Simulation summary

[HSE06 on r2SCAN geometries] InGaZnO4 (amorphous), O atom (bonded to 2 Ga and 1 Zn; 3.69 Å from the defect) at an O vacancy holding one H (charge +1; as H on metal; the missing O was bonded to 3 In and 1 Zn; nearest metals In at 2.1 Å, In at 2.3 Å, In at 2.4 Å, Zn at 2.4 Å and Zn at 3.0 Å) (remark: such values missed their lab check; a learned potential made the glass): quadrupole coupling C_Q of ¹⁷O = 3.99 MHz